DFT results

When C6H4CuN4O2 [P21/c] is calculated with r2SCAN+rVV10, the enthalpy of formation is -0.10 eV atom⁻¹. When Ca3LaV4O12 [Pm] is calculated with r2SCAN+U, the magnetization M is 0.00 μ_B/atom. We ran r2SCAN shifted to the HSE06 gap on Cs3RbMo2O8 [P-3m1] and found that its absorption threshold for vertical transitions at α = 1 μm⁻¹ is 6.14 eV, its theoretical onset energy in excess of the band gap E_g is 0.04 eV, its absorption threshold for vertical transitions at α = 10 μm⁻¹ is 6.19 eV, its direct optical absorption coefficient α at λ = 589 nm is 0.00 per μm and its theoretical maximum power conversion efficiency of a 0.5 μm thick solar cell from direct absorption is 0.0 %. When Zr8C2O [C2/m] is calculated with r2SCAN, the Zr 4d projected DOS at the Fermi level (states/eV per Zr atom) is 0.53, the C 2p projected DOS at the Fermi level (states/eV per C atom) is 0.088 and the O 2p projected DOS at the Fermi level (states/eV per O atom) is 0.039. When Ti2TaGe [P4/mmm] is calculated with r2SCAN, the maximum ρλ over the transport axes is 15.3 ×10⁻¹⁶ Ω m². We ran r2SCAN on NaNbO3 [Pm-3m] and found that its electron density-of-states effective mass is 2.3 mₑ, its N_c at 300 K is 9e+19 cm⁻³, its energy separation to the next conduction band is 0.00 eV, its valence-band hole effective mass is 1.9 mₑ, its hole DOS mass m_dh is 9.1 mₑ and its effective valence band density of states (300 K) is 6.9e+20 cm⁻³. We ran r2SCAN on KCdIn6 [P4/mmm] and found that its distance between nearest indium atoms is 2.85 Å, its minimum Cd–In interatomic distance is 2.99 Å and its minimum K–In interatomic distance is 3.89 Å. We ran r2SCAN on the 121Sb Mössbauer effect in HfMoSb4 [Cm] and found that its average Mössbauer isomer shift (IS) referenced to InSb is -0.01 mm/s.